First-principles data

Task: estimate the r2SCAN result for KCuZnS2 (Cmme).
Answer: average QTAIM charge of K 0.85 e, average QTAIM charge of Cu 0.35 e, average QTAIM charge of Zn 0.91 e and average QTAIM charge of S -1.06 e

Q: What does r²SCAN+rVV10 shifted to the HSE06 gap give for trigonal K2CsSb2Br9 (P-3m1)?
A: The RI (long-wavelength limit) is 2.19, the high-frequency relative permittivity is 4.78, the refractive index at a wavelength of 589 nm is 2.47, the long-wavelength birefringence is 0.022, the optical anisotropy Δn (589 nm) is 0.046 and the direct absorption edge (α = 1 μm⁻¹) is 2.33 eV.